We ran r²SCAN on strontium-site silver (Ag_{Sr}) (8-fold site) in Sr2B2S5 (P1) (1/8 substitution) and found that its substitutional energy is 5.6 eV.

When iron-site ruthenium (Ru_{Fe}) in iron trigallide (FeGa3) (P42/mnm) (1/8 substitution) is calculated with optB88-vdW (remark: doubtful: it includes the strain energy of another functional's geometry), the substitutional energy is -0.3 eV.

We ran HSE06 on zirconium-site hafnium (Hf_{Zr}) (14-fold site) in Zr3AlN (Cmcm) (1/18 substitution) and found that its substitutional energy is 0.1 eV.

We ran optB88-vdW on zinc-site gold (Au_{Zn}) (next to 4 Sc, 3 Zn and 4 Zr) in Sc2Zr3Zn2 (R3m) (1/8 substitution) (remark: doubtful: it includes the strain energy of another functional's geometry) and found that its substitutional energy is -0.8 eV.

We ran vdW-DF-C09 on sulfur-site phosphorus (P_{S}) (site 5 of 7) in Cd2Zn5S7 (R3m) (1/21 substitution) (remark: doubtful: it includes the strain energy of another functional's geometry) and found that its substitutional energy is 2.8 eV.

When Cu substituting for Hg (next to 2 Se and 2 Te) in Cd3Hg2Se4Te (P1) (1 in 6) is calculated with vdW-DF (remark: doubtful: it includes the strain energy of another functional's geometry), the substitutional energy is 0.9 eV.

When Sc substituting for Ca in Ca2Pt3CuGa4 (P-4m2) (1 in 8) is calculated with GAM (remark: doubtful: it includes the strain energy of another functional's geometry), the substitutional energy is 0.2 eV.

When tungsten-site iridium (Ir_{W}) in barium tungsten oxide (BaWO4) (C2/c) (1/4 substitution) is calculated with HSE06, the substitutional energy is 8.6 eV.

We ran r2SCAN+D3(BJ)-ATM+SOC on bromine-site selenium (Se_{Br}) in Ac2PH2Br (P-3m1) (1/4 substitution) and found that its substitutional energy is 1.4 eV.

When indium-site tin (Sn_{In}) (site 3 of 4) in LaY2In9 (P4/mmm) (1/18 substitution) is calculated with r²SCAN, the substitutional energy is 0.1 eV.

We ran SevenNet-0 (machine-learned potential) on cadmium-site calcium (Ca_{Cd}) in cubic cadmium monosulfide (F-43m) (1/16 substitution) and found that its substitutional energy is -2.5 eV.

When zirconium-site yttrium (Y_{Zr}) (next to 4 Al, 4 Pd and 4 Zr) in Zr3Pd2Al (P4/mmm) (1/12 substitution) is calculated with r2SCAN+SOC (remark: doubtful: it includes the strain energy of another functional's geometry), the substitutional energy is 0.2 eV.